Calculated properties

Formula, Case, Functional, Remark, "ML thickness (top atom of uncoated substrate to top atom of film, leaving out H) [Å]"
(0001) surface of β-Si3N4 with OH and NH coverages of 6.0 and 6.0 nm⁻², "ordered monolayer of the aminosilane C15H35NSi (O-H* + R-SiMe2(NMe2) → O-SiMe2R* + HNMe2, R = undecyl), surface density 2 molecules per nm², 1 in each cell", rev-vdW-DF2, this kind of calculation missed its lab check, 7.9
bare Ru(0001), "ordered monolayer of the phosphonic acid C4H11O3P (R-PO(OH)2 → RPO3* + H2, R = butyl), 4.54 molecules per nm², 2 per cell", rev-vdW-DF2, this kind of calculation missed its lab check, 7.0